Computed values

Formula & Space group & Case & Functional & Remark & Result & observed \\
\hline
WTe$_{2}$ & - & sheet & DFT-PBEsol & - & conduction band minimum below the vacuum level 3.54 eV & - \\
TiNbCo$_{6}$ & P4/mmm & +1.5% biaxial strain in the (001) plane & PET-OMat-S (machine-learned potential) & - & strain energy per atom 3.909 meV/atom; average in-plane stress (σ$_{xx}$ + σ$_{yy}$)/2 (tensile > 0) 3.417 GPa & - \\
InGa$_{2}$AlP$_{4}$ & Pm & -2% uniaxial strain along [001] & DFT (LDA) & - & hole conductivity effective mass (directional harmonic mean) 0.257 m_e & - \\
alpha-NaAlO$_{2}$ & - & - & SevenNet-0 (machine-learned potential) & - & formation enthalpy -2.58 eV atom⁻¹ & NaAlO2 (Pna21): formation enthalpy -1137.3 kJ/mol (298 K) \\
ReO3-type WO$_{3}$ & - & -3% uniaxial strain along [110] & MACE-MPA-0 (machine-learned potential) & - & strain energy per atom 8.230 meV/atom; σ (uniaxial, tension positive) -5.945 GPa & - \\
HfZr$_{2}$GeSe$_{8}$ & Pmm2 & - & DFT-PBE & - & electronic density of states near the Fermi level (within about 0.4 eV) 0.213 states/eV per atom & - \\
Mo$_{4}$Se$_{7}$Te & Pm & +3% biaxial strain in the (001) plane & SevenNet-0+D3(BJ) (machine-learned potential) & - & cell volume per atom 21.5 A^3/atom & - \\
ScNbO4 & Pmn21 & - & LAK & doubtful: it includes the strain energy of another functional's geometry & formation enthalpy -3.17 eV atom⁻¹ & - \\
Ag$_{2}$InSn & P4/mmm & +2% biaxial strain in the (001) plane & DFT-PBEsol & - & electronic density of states near the Fermi level (within about 0.2 eV) 0.357 states/eV per atom; average v$_{F}$ 10.81 10⁵ m/s; average in-plane stress (σ$_{xx}$ + σ$_{yy}$)/2 (tensile > 0) 1.292 GPa & - \\
Pb2SSe & R-3m & +1% biaxial strain in the (11-20) plane & DFT-PBE & - & cell volume per atom 28.9 A^3/atom & - \\
NiCuSn$_{2}$ & P-3m1 & - & DFT-PBE & - & cell volume per atom 18.5 A^3/atom & - \\
LaYP$_{2}$ & P4/mmm & - & DFT-PBEsol & - & cell volume per atom 24.4 A^3/atom & - \\